{"compound": "cubic Cu1 Pd1 Sc2", "space_group": "Fm-3m", "method": "rSCAN", "volume per atom [Å3/atom]": 17.5}
{"compound": "tetragonal Mg1 Ni1 Si1", "space_group": "P4/nmm", "method": "PET-OMAD-S (machine-learned potential)", "volume per atom [Å3/atom]": 14.9}
{"compound": "monoclinic F8 Si1 Sr2", "space_group": "C2/m", "system": "+2% uniaxial strain along [001]", "method": "TM", "volume per atom [Å3/atom]": 14.2}
{"compound": "tetragonal Ag2 Cu2 Se4 Ti1", "space_group": "I-42m", "method": "DFT-r2SCAN", "volume per atom [Å3/atom]": 22.4}
{"compound": "rhombohedral As1 Cd1 In1 S1", "space_group": "R3m", "method": "DFT-PBEsol", "volume per atom [Å3/atom]": 26.5}
{"compound": "triclinic Al4 At4 Se1 Te3", "space_group": "P1", "system": "at 0.5 GPa", "method": "rVV10", "volume per atom [Å3/atom]": 35.6}
{"compound": "tetragonal Al1 Ga2 P2 Sb1", "space_group": "I-4m2", "system": "at 1.5 GPa", "method": "SCAN", "volume per atom [Å3/atom]": 22.4}
{"compound": "orthorhombic Co3 Hf1 In3 Zn3 Zr2", "space_group": "Imm2", "system": "+1% biaxial strain in the (001) plane", "method": "DFT-r2SCAN", "volume per atom [Å3/atom]": 16.1}